Simulation summary

Within DFT-r2SCAN, diffusion of interstitial B in dipalladium silicide [P-62m, hexagonal] (highest TS for 3D diffusion, B coordination: 4 Pd + 2 Si, off-lattice host Si) is found to have a vibrational energy ħω of B in the fixed host (lower of two modes across the path) of 75 meV and a vibrational energy ħω of B in the fixed host (higher of two modes across the path) of 83 meV.
A B interstitial defect in niobium disilicide [P6₂22, hexagonal] (lowest-energy site, B coordinated by 4 Si and 4 Nb) was studied in DFT-r2SCAN, where its vibrational energy ħω of B in the fixed host (lowest of three modes) equals 64 meV, its vibrational energy ħω of B in the fixed host (middle of three modes) equals 75 meV and its vibrational energy ħω of B in the fixed host (highest of three modes) equals 83 meV.